Calculated properties

According to r2SCAN, an O atom (bonded to 1 In and 2 Ga; to 1 In, 2 Ga and 1 Zn without the defect; 2.53 Å from the defect) at an O vacancy holding one H (charge +1; as H on metal; the missing O was bonded to 1 In, 1 Ga and 1 Zn; nearest metals Zn at 1.9 Å, Ga at 2.0 Å, In at 2.2 Å, Ga at 2.6 Å and Ga at 2.9 Å) in amorphous InGaZnO4 (remark: such values missed their lab check; a learned potential made the glass) has a quadrupole coupling C_Q of ¹⁷O of 4.96 MHz and a field-gradient asymmetry η of 0.74.